Simulation summary

We ran r²SCAN on TaMnAgS4 [Imma, No. 74] and found that its plasma frequency ω_p is 1.87 eV, its rms band velocity at the Fermi level is 3.45 ×10⁵ m/s, its bulk resistivity × electron mean free path is 52.5 ×10⁻¹⁶ Ω m², its minimum unscreened plasma frequency is 1.58 eV, its plasma frequency along the direction where it is highest is 2.31 eV and its ρλ product along the best axis is 36.9 ×10⁻¹⁶ Ω m².

When Sn2MnTeO8 [Cmmm, No. 65] is calculated with r²SCAN+U, the plasma frequency ω_p is 1.63 eV, the rms band velocity at the Fermi level is 3.44 ×10⁵ m/s, the bulk resistivity × electron mean free path is 79.9 ×10⁻¹⁶ Ω m², the minimum unscreened plasma frequency is 1.41 eV, the plasma frequency along the direction where it is highest is 1.90 eV and the ρλ product along the best axis is 48.1 ×10⁻¹⁶ Ω m².

When Pd8B2Sb [C2/m] is calculated with r²SCAN, the plasma frequency ω_p is 4.40 eV, the rms band velocity at the Fermi level is 5.42 ×10⁵ m/s, the bulk resistivity × electron mean free path is 14.5 ×10⁻¹⁶ Ω m², the minimum unscreened plasma frequency is 3.83 eV, the plasma frequency along the direction where it is highest is 4.81 eV and the ρλ product along the best axis is 11.9 ×10⁻¹⁶ Ω m².

We ran r²SCAN on Pd7Pt5 [Cm] and found that its plasma frequency ω_p is 5.41 eV, its rms band velocity at the Fermi level is 3.33 ×10⁵ m/s, its bulk resistivity × electron mean free path is 6.84 ×10⁻¹⁶ Ω m², its minimum unscreened plasma frequency is 5.09 eV, its plasma frequency along the direction where it is highest is 5.64 eV and its ρλ product along the best axis is 6.29 ×10⁻¹⁶ Ω m².

We ran r²SCAN on Pt5HfGe [P4/mmm, No. 123] and found that its plasma frequency ω_p is 2.93 eV, its rms band velocity at the Fermi level is 6.91 ×10⁵ m/s, its bulk resistivity × electron mean free path is 45.9 ×10⁻¹⁶ Ω m², its minimum unscreened plasma frequency is 2.84 eV, its plasma frequency along the direction where it is highest is 3.09 eV and its ρλ product along the best axis is 37.8 ×10⁻¹⁶ Ω m².

We ran r²SCAN on Zn7AuPt2 [P3m1, No. 156] and found that its plasma frequency ω_p is 6.80 eV, its rms band velocity at the Fermi level is 10.3 ×10⁵ m/s, its bulk resistivity × electron mean free path is 11.5 ×10⁻¹⁶ Ω m², its minimum unscreened plasma frequency is 5.77 eV, its plasma frequency along the direction where it is highest is 7.26 eV and its ρλ product along the best axis is 10.2 ×10⁻¹⁶ Ω m².

When NiTiP2 [Pnma, No. 62] is calculated with r²SCAN, the plasma frequency ω_p is 3.17 eV, the rms band velocity at the Fermi level is 3.47 ×10⁵ m/s, the bulk resistivity × electron mean free path is 18.1 ×10⁻¹⁶ Ω m², the minimum unscreened plasma frequency is 2.72 eV, the plasma frequency along the direction where it is highest is 3.83 eV and the ρλ product along the best axis is 13.1 ×10⁻¹⁶ Ω m².

When Ti2CrCu [P4/mmm] is calculated with r²SCAN, the plasma frequency ω_p is 4.37 eV, the rms band velocity at the Fermi level is 3.43 ×10⁵ m/s, the bulk resistivity × electron mean free path is 9.65 ×10⁻¹⁶ Ω m² and the spin polarization P of the electric current is 17 %.

When FeY2Si2 [Immm, No. 71] is calculated with r²SCAN, the plasma frequency ω_p is 2.00 eV, the rms band velocity at the Fermi level is 2.71 ×10⁵ m/s, the bulk resistivity × electron mean free path is 36.8 ×10⁻¹⁶ Ω m², the minimum unscreened plasma frequency is 1.66 eV, the plasma frequency along the direction where it is highest is 2.32 eV and the ρλ product along the best axis is 29.4 ×10⁻¹⁶ Ω m².

When Rh9RuMn2 [P4/mmm, No. 123] is calculated with r²SCAN, the plasma frequency ω_p is 4.66 eV, the rms band velocity at the Fermi level is 3.39 ×10⁵ m/s, the bulk resistivity × electron mean free path is 8.30 ×10⁻¹⁶ Ω m², the minimum unscreened plasma frequency is 3.34 eV, the plasma frequency along the direction where it is highest is 5.19 eV and the ρλ product along the best axis is 6.80 ×10⁻¹⁶ Ω m².

When Ag14InBi [P4/mmm] is calculated with r²SCAN, the plasma frequency ω_p is 6.01 eV, the rms band velocity at the Fermi level is 9.29 ×10⁵ m/s, the bulk resistivity × electron mean free path is 13.7 ×10⁻¹⁶ Ω m², the minimum unscreened plasma frequency is 5.67 eV, the plasma frequency along the direction where it is highest is 6.17 eV and the ρλ product along the best axis is 12.8 ×10⁻¹⁶ Ω m².

When Rh2Sr3Sb4 [C2/m, No. 12] is calculated with r²SCAN+rVV10, the plasma frequency ω_p is 2.35 eV, the rms band velocity at the Fermi level is 3.61 ×10⁵ m/s, the bulk resistivity × electron mean free path is 35.0 ×10⁻¹⁶ Ω m², the minimum unscreened plasma frequency is 1.06 eV, the plasma frequency along the direction where it is highest is 3.22 eV and the ρλ product along the best axis is 18.8 ×10⁻¹⁶ Ω m².

When Sn3Cu5Ca4 [Cm, No. 8] is calculated with r²SCAN, the plasma frequency ω_p is 2.63 eV, the rms band velocity at the Fermi level is 4.32 ×10⁵ m/s, the bulk resistivity × electron mean free path is 36.6 ×10⁻¹⁶ Ω m², the minimum unscreened plasma frequency is 1.74 eV, the plasma frequency along the direction where it is highest is 3.40 eV and the ρλ product along the best axis is 22.5 ×10⁻¹⁶ Ω m².

We ran r²SCAN on SrIrSn2 [P21/m] and found that its plasma frequency ω_p is 4.30 eV, its rms band velocity at the Fermi level is 6.18 ×10⁵ m/s, its bulk resistivity × electron mean free path is 17.0 ×10⁻¹⁶ Ω m², its minimum unscreened plasma frequency is 3.26 eV, its plasma frequency along the direction where it is highest is 5.00 eV and its ρλ product along the best axis is 12.5 ×10⁻¹⁶ Ω m².

When Ga2Ni6Tb3 [Im-3m, No. 229] is calculated with r²SCAN, the plasma frequency ω_p is 2.13 eV, the rms band velocity at the Fermi level is 1.91 ×10⁵ m/s and the bulk resistivity × electron mean free path is 23.2 ×10⁻¹⁶ Ω m².

We ran r²SCAN on InVSc2C [P4/mmm, No. 123] and found that its plasma frequency ω_p is 2.16 eV, its rms band velocity at the Fermi level is 3.32 ×10⁵ m/s, its bulk resistivity × electron mean free path is 37.3 ×10⁻¹⁶ Ω m², its minimum unscreened plasma frequency is 2.07 eV, its plasma frequency along the direction where it is highest is 2.34 eV and its ρλ product along the best axis is 33.4 ×10⁻¹⁶ Ω m².

When Ga2Ni2Ge [P-3m1, No. 164] is calculated with r²SCAN, the plasma frequency ω_p is 5.08 eV, the rms band velocity at the Fermi level is 6.95 ×10⁵ m/s, the bulk resistivity × electron mean free path is 14.1 ×10⁻¹⁶ Ω m², the minimum unscreened plasma frequency is 3.81 eV, the plasma frequency along the direction where it is highest is 5.60 eV and the ρλ product along the best axis is 12.0 ×10⁻¹⁶ Ω m².

We ran r²SCAN+rVV10 on ZrCuBa2Te5 [Cmc2_1, No. 36] and found that its plasma frequency ω_p is 1.54 eV, its rms band velocity at the Fermi level is 2.75 ×10⁵ m/s, its bulk resistivity × electron mean free path is 60.0 ×10⁻¹⁶ Ω m², its minimum unscreened plasma frequency is 0.93 eV, its plasma frequency along the direction where it is highest is 2.12 eV and its ρλ product along the best axis is 34.1 ×10⁻¹⁶ Ω m².

When Mg2CuBaSe4 [Cmcm, No. 63] is calculated with r²SCAN, the plasma frequency ω_p is 1.72 eV, the rms band velocity at the Fermi level is 2.26 ×10⁵ m/s, the bulk resistivity × electron mean free path is 39.9 ×10⁻¹⁶ Ω m², the minimum unscreened plasma frequency is 0.91 eV, the plasma frequency along the direction where it is highest is 2.33 eV and the ρλ product along the best axis is 22.2 ×10⁻¹⁶ Ω m².

We ran r²SCAN on PtIrRh2 [Pmmm, No. 47] and found that its plasma frequency ω_p is 7.92 eV, its rms band velocity at the Fermi level is 5.61 ×10⁵ m/s, its bulk resistivity × electron mean free path is 4.72 ×10⁻¹⁶ Ω m², its minimum unscreened plasma frequency is 7.21 eV, its plasma frequency along the direction where it is highest is 8.40 eV and its ρλ product along the best axis is 4.40 ×10⁻¹⁶ Ω m².

We ran r²SCAN+rVV10 on SnBaTe2F [P4/nmm, No. 129] and found that its plasma frequency ω_p is 2.41 eV, its rms band velocity at the Fermi level is 4.18 ×10⁵ m/s, its bulk resistivity × electron mean free path is 40.0 ×10⁻¹⁶ Ω m², its minimum unscreened plasma frequency is 0.17 eV, its plasma frequency along the direction where it is highest is 2.94 eV and its ρλ product along the best axis is 26.7 ×10⁻¹⁶ Ω m².

When Ga4PdNiMg2 [Amm2, No. 38] is calculated with r²SCAN, the plasma frequency ω_p is 5.77 eV, the rms band velocity at the Fermi level is 7.97 ×10⁵ m/s, the bulk resistivity × electron mean free path is 12.5 ×10⁻¹⁶ Ω m², the minimum unscreened plasma frequency is 4.58 eV, the plasma frequency along the direction where it is highest is 6.55 eV and the ρλ product along the best axis is 9.94 ×10⁻¹⁶ Ω m².

We ran r²SCAN on Pd4Sr3Ba3 [Amm2, No. 38] and found that its plasma frequency ω_p is 1.40 eV, its rms band velocity at the Fermi level is 2.96 ×10⁵ m/s, its bulk resistivity × electron mean free path is 77.5 ×10⁻¹⁶ Ω m², its minimum unscreened plasma frequency is 1.38 eV, its plasma frequency along the direction where it is highest is 1.43 eV and its ρλ product along the best axis is 74.0 ×10⁻¹⁶ Ω m².

We ran r²SCAN on Ti3Zn4 [R-3] and found that its plasma frequency ω_p is 2.18 eV, its rms band velocity at the Fermi level is 2.23 ×10⁵ m/s, its bulk resistivity × electron mean free path is 24.6 ×10⁻¹⁶ Ω m², its minimum unscreened plasma frequency is 2.03 eV, its plasma frequency along the direction where it is highest is 2.45 eV and its ρλ product along the best axis is 18.6 ×10⁻¹⁶ Ω m².